Computed values

Formula & Symmetry & System & Theory & Remark & Result \\
\hline
hydroxylated wurtzite ZnO(0001) (5.6 bridging OH/nm²) & - & surface Zn atom (bonded to 3 O, and to Zn of the adsorbate; 1.4 Å below the adsorbate-free surface's top heavy atom) beside intact adsorbed ZnEt2, coverage 0.92 × 10¹⁴ cm⁻² & HSE06 ΔSCF on r2SCAN+rVV10 geometries & its lab check passed, but had no case like this; the slab has an unscreened polarization field; the slab's own field lowers the top's lines by roughly 0.2 eV against the substrate's; its calibration, in a metal, may not carry over; at best metastable, as a reacted form is lower; a bond of the surface opens & Zn 2p3/2 binding energy (referenced to the vacuum level of the adsorbate-free surface, calibrated to one measured line) 1024.68 eV \\
hydroxylated α-quartz SiO2(10-10) with 7.6 vicinal silanols nm⁻² & - & etch step (*O)SiF3 + HF(g) + H2O(g) → *OH + H2O(g) + SiF4(g) (HF breaking the last Si-O back bond, with H2O as the proton's relay; once the site has reacted with 2 HF), lateral cell size: 1.31 nm² & HSE06-D3(BJ)//r2SCAN+rVV10 with a ωB97M-V cluster correction & not checked against measurements & energy change on co-adsorbing the two unreacted molecules (negative means bound) -1.20 eV; reaction energy from separated reactants to separated products -0.15 eV; E(adsorbed products) − E(separated reactants) -0.72 eV; E(both gaseous products desorbed) − E(both adsorbed) 0.57 eV \\
fluorinated anatase TiO2(001) (F_term = 4.7 nm⁻²) & - & etch step *TiF + HF(g) → *TiF-F + H (on 1 O) (HF splitting its H-F bond), in-plane supercell area: 1.28 nm2 & HSE06-D3(BJ)//r2SCAN+rVV10 & not checked against measurements & E_ads of the reactant prior to reaction (more negative = stronger binding) -0.35 eV; E(product) − E(separated reactants) -0.80 eV \\
clean Mo(110) & - & band of the C-H stretch of CH bonded to two C and Mo (one mode per cell) at the reacting site after the step RuCp2 → Ru(C5H5)* + C5H5*, slab model with a cell area of 1.1 nm² & r2SCAN+rVV10 & not checked against measurements; the product may have lower forms & integrated IR absorption intensity per cell, polarised along the surface normal 0.0 km/mol \\
Ga2O3 (amorphous) & - & Ga atom (bonded to 5 O; 2.88 Å from the defect) at interstitial H (charge -1; as H on metal; nearest metals Ga at 1.6 Å, Ga at 1.9 Å, Ga at 2.9 Å, Ga at 3.0 Å and Ga at 3.4 Å) & HSE06 on r2SCAN geometries & such values missed their lab check; a learned potential made the glass; usually not the lowest form at this charge; includes a lasting rearrangement of the glass & C_Q (e²qQ/h) of ⁷¹Ga -10.2 MHz \\
wurtzite aluminum nitride & #186 & substitutional carbon impurity at the nitrogen site complexed with a substitutional calcium impurity at the aluminum site, charge -1, spin 1/2, about C3v symmetry, nucleus: Al with 4 N at 1.87 to 1.89 Å, 4.16 Å from the atom with the most spin, mean of 6 alike & r2SCAN on HSE06 geometries & the isotropic part lacks core polarization & a_iso(²⁷Al) 1.21 MHz; axial part b of the aluminum-27 hyperfine interaction (A∥ = A_iso + 2b) 0.51 MHz \\
α-alumina & #167 & substitutional gallium impurity at the aluminum site complexed with a substitutional magnesium impurity at the aluminum site, charge +2, spin 3/2, about C1 symmetry, nucleus: Mg with 6 O at 1.89 to 2.22 Å, part of the defect, 3.25 Å from the atom with the most spin & HSE06 hybrid DFT & - & ²⁵Mg nuclear quadrupole coupling constant 14.9 MHz; quadrupolar asymmetry parameter η_Q 0.07; net spin within the atom's Voronoi cell -0.003 electrons \\
4H-silicon carbide & #186 & substitutional boron impurity at the carbon site complexed with a hydrogen interstitial defect, k configuration on the C sublattice, M(q = -1) = 1 μ_B, M(q = -2) = 0 μ_B & r2SCAN meta-GGA & one charge is never the lowest (negative U); the pair isn't bound at some charges; other motions may carry the capture; the carrier moves to other atoms on the way, and a lower barrier may exist; one vibration describes it poorly; from an extrapolated curve; such barriers missed their lab check, and real ones can be far lower & Marcus barrier height for hole trapping at the defect with charge -2 0.08 eV \\